Simulation summary

When the reaction [C4H10Si]H* + Hf(NMe2)4 → [C4H10Si]Hf(NMe2)3* + HNMe2 (Hf(NMe2)4 = tetrakis(dimethylamido)hafnium) at a full inhibitor layer of butylsilane (bound by SiH3(nBu) → SiC4H11* + ½ H2; 4.7 per nm²) on clean tungsten (110) surface (lateral cell area 1.48 nm², under 10 Pa of gas) is calculated with transition-state theory on r2SCAN+rVV10 (remark: not checked against measurements; from a constrained structure, not a true saddle; the final products' energy is unknown; with estimated vibrations), the log10 of the net rate per site in s⁻¹ at 150 °C, ignoring competing reactions is -57.6, the log10 of the net rate per site in s⁻¹ at 250 °C, ignoring competing reactions is -47.9 and the log10 of the net rate per site in s⁻¹ at 350 °C, ignoring competing reactions is -41.3.

When an inhibitor layer of (dimethylamino)dimethyl(3,3,3-trifluoropropyl)silane (bound by SiMe2(C2H4CF3)(NMe2) + H* → SiC5H10F3* + C2H7N) on amorphous HfO₂ with 6.7 OH/nm² (surface cell area 1.19 nm²) is calculated with ωB97M-V//r2SCAN+rVV10 (remark: r2SCAN+rVV10 missed its lab check on layers' densities and losses; one patch of a glass that a learned potential made), the maximum coverage before sites run out or added molecules gain over 0.5 eV less than the first is 1.7 molecules per nm².

When tricarbonyl(trimethylenemethane)ruthenium adsorbed on a full inhibitor layer of (tert-butyl)(dimethylamino)dimethylsilane (bound by SiMe2(tBu)(NMe2) + H* → SiC6H15* + C2H7N; 0.7 per nm²) on amorphous SiO₂ with a methylated surface, used as a model of SiOCH, having 2.8 Si-CH₃ and 1.4 OH per square nanometer (surface cell area 1.45 nm²) is calculated with transition-state theory on optB88-vdW//r2SCAN+rVV10 (remark: not checked against measurements; one patch of a glass that a learned potential made; the slab may have a lower form; with estimated vibrations), the base-10 logarithm of the rate constant for desorption of the intact molecule in s⁻¹ at 150 °C is 9.7, the base-10 logarithm of the rate constant for desorption of the intact molecule in s⁻¹ at 250 °C is 11.2 and the base-10 logarithm of the rate constant for desorption of the intact molecule in s⁻¹ at 350 °C is 12.2.

We ran rev-vdW-DF2//r2SCAN+rVV10 on the reaction F* + Hf(NEtMe)4 → NEtMe* + HfF(NEtMe)3 (Hf(NEtMe)4 = tetrakis(ethylmethylamido)hafnium) on TiN(111) surface with 1 ML of F at the lattice positions of the next N layer (surface cell area 0.93 nm²) (remark: not checked against measurements) and found that its reaction energy with the products still adsorbed, referenced to the separated reactants is -0.10 eV, its reaction energy from the separated reactants to the separated products is 0.56 eV and its product desorption energy is 0.65 eV.

When the reaction [C4H9S]* + AlH3(NMe3) → H* + [C4H9S]AlH2(NMe3)* (AlH3(NMe3) = trihydrido(trimethylamine)aluminium) at a full inhibitor layer of butanethiol (bound by BuSH → C4H9S* + ½ H2; 5.7 per nm²), less one molecule per cell, on clean ruthenium (0001) surface (lateral cell area 1.57 nm², under 10 Pa of gas) is calculated with transition-state theory on r2SCAN+rVV10 (remark: not checked against measurements; a higher saddle may lie on the way; an upper limit; other bonds change too; with estimated vibrations), the log10 of the net rate per site in s⁻¹ at 150 °C, ignoring competing reactions is 4.4, the log10 of the net rate per site in s⁻¹ at 250 °C, ignoring competing reactions is 4.4 and the log10 of the net rate per site in s⁻¹ at 350 °C, ignoring competing reactions is 4.3.